{"compound": "La at the Σ5 symmetric tilt grain boundary with [001] tilt axis and (210) GB plane in bcc Mo", "system": "Mo substitutional site, 0.3 Å off the boundary plane, 1 solute/0.89 nm²", "method": "r²SCAN", "remark": "this method missed its lab check", "dopant or impurity segregation energy, bulk Mo substitutional site as zero (negative if trapped) [eV]": -1.30}
{"compound": "Hf at the coincidence boundary between Mo (001) and TiN (001)", "system": "solute on an Mo site 1.2 Å from the interface, one per 0.79 nm², 8:9 cell match, 45° rotation, TiN strain -0.7% and -0.7%", "method": "r²SCAN", "remark": "not checked against measurements; an idealized interface, with no sites tried inside the TiN", "dopant or impurity segregation energy, bulk Mo substitutional site as zero (negative if trapped) [eV]": -0.44}